Within MACE-MPA-0 (machine-learned potential), Pt₇Ge₃Si [P6̄m2, No. 187] is found to have a mean atomic volume of 16.3 Å³/atom.

Within r2SCAN, ScAl₂Ga₆ [P6/mmm, No. 191] is found to have a mean atomic volume of 17.2 Å³/atom.

Within PBEsol, Mn2CuC [R-3m] is found to have a mean atomic volume of 10.5 Å³/atom.

Nb₇Cu [I4/mmm, No. 139] was studied in PET-OMat-S (machine-learned potential), where its mean atomic volume equals 17.7 Å³/atom.